Simulation summary

compound & space group & method & remark & ΔH_f [eV per atom] \\
\hline
Sn3Bi2Se3Te3 & C2/m & OFR2 & doubtful: it includes the strain energy of another functional's geometry & -0.27 \\
YNi7Al4 & Pm & MACE-MPA-0 (machine-learned potential) & - & -0.47 \\
half-Heusler ErNiBi & F-43m & r²SCAN & - & -0.75 \\
Hf2SiGeO8 & Cmmm & MACE-MPA-0 (machine-learned potential) & - & -2.89 \\
SnH3Cl & Cmc21 & LDA & doubtful: it includes the strain energy of another functional's geometry & -0.19 \\
SnTi2Te3Se3 & P3m1 & r2SCAN-L & doubtful: it includes the strain energy of another functional's geometry & -0.73 \\
Hf3ZrS7Se & P3m1 & rev-vdW-DF2 & - & -1.68 \\
VCrB4 & Pmma & MACE-MPA-0 (machine-learned potential) & - & -0.55 \\
HgCdSeTe & R3m & PBEsol & - & -0.29 \\
Ca3ScNSb2 & Immm & MS1 & - & -1.19 \\
CoMn2NbO6 & P1 & PBEsol & - & -1.74 \\
SrNiSeO6 & P312 & r²SCAN & - & -1.48 \\